With HSE06, we obtain for Ca3SnSe4 (space group Pm-3m) a mean atomic volume of 26.6 A^3/atom.

Calculations on a freestanding sheet of ZrF<sub>4</sub> (space group Ccce) (1-layer-thick film) with rVV10 yield an IP of 10.00 eV.

Calculations on ordered Pt<sub>3</sub>Si<sub>0.75</sub>Ge<sub>0.25</sub> (space group P-42m) with HSE12s yield a N(E) within ~0.4 eV of E<sub>F</sub> of 0.243 states/eV per atom.

With HSE06, we obtain for Mg4Ac8Ni4O23N (space group P4mm) a calculated largest energy gap near the Fermi level of 1.169 eV and a maximum atom-resolved spin moment of 0.700 μ_B.